{"formula": "Cd4Mg2S3Se3", "sg": "P3m1", "xc": "DFT-PBEsol", "ΔHf [eV atom⁻¹]": -0.83}
{"formula": "AlIn3Sb4", "sg": "P-43m, No. 215", "xc": "DFT-r2SCAN", "ΔHf [eV atom⁻¹]": -0.24}
{"formula": "PtAu2NiSi4", "sg": "Pm, No. 6", "xc": "MACE-MPA-0 (machine-learned potential)", "ΔHf [eV atom⁻¹]": -0.23}
{"formula": "VHf3S4Se4", "sg": "P-3m1, No. 164", "xc": "DFT-PBE", "remark": "doubtful: it includes the strain energy of another functional's geometry", "ΔHf [eV atom⁻¹]": -1.32}
{"formula": "ZrSi2O6", "sg": "C222", "xc": "DFT-r2SCAN", "remark": "doubtful: it includes the strain energy of another functional's geometry", "ΔHf [eV atom⁻¹]": -3.17}
{"formula": "Sn3GeO8", "sg": "R-3, No. 148", "xc": "MACE-MPA-0 (machine-learned potential)", "ΔHf [eV atom⁻¹]": -1.68}
{"formula": "NiV2", "sg": "Fm-3m, No. 225", "xc": "DFT-PBEsol", "ΔHf [eV atom⁻¹]": 0.49}
{"formula": "TaBiV2O10", "sg": "Pm, No. 6", "xc": "DFT-PBEsol", "remark": "doubtful: it includes the strain energy of another functional's geometry", "ΔHf [eV atom⁻¹]": -1.98}
{"formula": "Dy3Ni2Si2", "sg": "Pbcm, No. 57", "xc": "DFT-PBE", "ΔHf [eV atom⁻¹]": -0.72}
{"formula": "Au7In3", "sg": "C2", "xc": "PET-OMat-S (machine-learned potential)", "ΔHf [eV atom⁻¹]": -0.13}
{"formula": "Ru3Pt", "sg": "Imm2, No. 44", "xc": "DFT-PBEsol", "ΔHf [eV atom⁻¹]": 0.06}
{"formula": "AgBiO2", "sg": "P21/m, No. 11", "xc": "DFT (LDA)", "ΔHf [eV atom⁻¹]": -1.02}